DFT results

RPBE ΔSCF on r2SCAN+rVV10 geometries run on bare RuAl(110), surface Ru atom (bonded to H, 6 Al and 4 Ru, and to Si of the adsorbate; 0.1 Å above the adsorbate-free surface's top heavy atom) beside reacted SiHMe3 (split into C2H6Si (on Ru), H (on Ru) and CH3 (on Ru)), coverage 1.00 per nm² (remark: its lab check passed, but had no case like this; other products may be lower) finished: core-level Ru 3d5/2 binding-energy shift (relative to the substrate's own line) = 0.37 eV